Formula  Space group  System  Method  Remark  Cell volume per atom [Å³ per atom]
ordered Zn0.25Mg0.75  P6_3/mmc  -  SevenNet-l3i5 (machine-learned potential)  -  20
Bi3Te2Se  P3m1  -  PBE+D3(BJ)  -  32
TaWN2 (tantalum tungsten nitride)  Cm  -  MACE-MPA-0 (machine-learned potential)  doubtful: it relaxed to a cell whose proportions differ from the given one's by over 8%  12
V2NbMoO8 (vanadium niobium molybdenum oxide)  Cmmm  biaxially strained by -2% in the (100) plane  PBE  -  11